Computed values

When RuAl2 (I4/mmm, tetragonal) (under biaxial strain of +1% in the (001) plane) is calculated with MACE-MPA-0 (machine-learned potential) (remark: without LO-TO splitting), the ω_max(Γ) is 413 1/cm.
As measured, MnTe (NiAs type, P63/mmc) at ambient pressure has an ordered moment of 5 μB (for Mn). When manganese telluride (MnTe) (P6_3/mmc, hexagonal) (pressure: 1 GPa) is calculated with GGA-PBE, the mean carrier speed at the Fermi energy is 3.270 10⁵ m/s and the maximum spin magnetic moment on a single atom is 3.735 μ_B.
When InSb (cubic, F-43m) is measured, the formation enthalpy is -0.158 eV/atom (298 K). When wurtzite indium antimonide is calculated with PET-OMat-S (machine-learned potential), the formation energy per atom is -0.11 eV atom⁻¹.
We ran LDA on InGaAlAs3 (P3m1, trigonal) (remark: doubtful: the gap is so narrow that the bands may be crossed or inverted) and found that its theoretical bandgap is 0.03 eV.
We ran PBE0@PBE on RbAgO (I4/mmm) (-1% biaxial strain in the (100) plane) and found that its theoretical lowest direct band-gap energy E_dir is 3.698 eV.
When TaCoSi2 (Pmmm, orthorhombic) is calculated with GGA-PBE (remark: doubtful: it relaxed to a cell whose proportions differ from the given one's by over 8%), the V/N is 13.4 Å^3/atom.
When ordered Mg0.125Zn0.875O (Pm, monoclinic) (ε_[010] = +1.6%, uniaxial) is calculated with GGA-PBE, the direction-averaged hole mass mh (harmonic mean) is 0.547 mₑ, the total energy per atom referenced to zero strain is 1.165 meV atom⁻¹ and the uniaxial tensile stress (negative in compression) is 1.888 GPa.
We ran LDA on GeSiN2O (Cm) (+1% uniaxial strain along [010]) (remark: doubtful) and found that its direction-averaged hole mass mh (harmonic mean) is 2.598 mₑ.
When CuBr-IV (P4/nmm) is calculated with PBE+D3(BJ), the energy difference ΔE with respect to the P63/mmc phase is -34.94 meV atom⁻¹.
In experiments on BaTiO3 (P4mm) at ambient pressure, the electronic permittivity is 5.76 (square of refractive index) and the refractive index is 2.39 (single crystal, wavelength not explicitly stated). When tetragonal perovskite barium titanate (pressure: 8 GPa) is calculated with GGA-PBE, the lowest zone-center optical phonon frequency (negative if imaginary) is -103.5 1/cm, the average high-frequency dielectric constant is 6.273 and the long-wavelength refractive index n∞ averaged over polarisation directions is 2.505.
We ran revPBE on ordered KNaSi0.25Ge0.75As2 (C2, monoclinic) and found that its direction-averaged hole mass mh (harmonic mean) is 1.417 mₑ.
When Li5HfNAs2 (P4/mmm, tetragonal) is calculated with GGA-PBEsol (remark: doubtful: two programs disagree under PBEsol), the lowest zone-center optical phonon frequency (negative if imaginary) is -97.07 1/cm.